| Formula | Symmetry | Theory | Longitudinal speed of sound in a polycrystal [km/s] | Transverse speed of sound in a polycrystal [km/s] | Elastic Debye temperature [K] |
|---|---|---|---|---|---|
| orthorhombic AlAsS3Sc3 | Immm | GGA-PBEsol | 6.419 | 3.615 | 458.6 |
| cubic AgBa2O6Re | Fm-3m | GGA-PBEsol | 4.325 | 1.807 | 248.2 |